{"formula": "bare Si0.5Ge0.5(100), with buckled dimers (p(2×2)) versus amorphous SiO2 with 4.1 OH per nm²", "case": "initial uptake of SiCl4 with no inhibitor, P_prec = 10 Pa", "xc": "transition-state theory on rev-vdW-DF2//r2SCAN+rVV10 (no better than guessing on published processes)", "remark": "this method missed its lab check on sticking probabilities; first steps on ideal surfaces, not a film's selectivity; one patch of a glass that a learned potential made; the limits are for a further step that takes 1 s or no time; the reference surface relaxed to a lower form; the slab has a lower form; this approach missed its lab check on selectivity; uptake on bare SiGe is rough", "lower limit of log10 of the uptake rate on bare SiGe over that on SiO2 (500 °C)": 3.4, "lower limit of log10 of the uptake rate on bare SiGe over that on SiO2 (600 °C)": 1.8, "upper limit of log10 of the uptake rate on bare SiGe over that on SiO2 (500 °C)": 4.9, "upper limit of log10 of the uptake rate on bare SiGe over that on SiO2 (600 °C)": 4.6}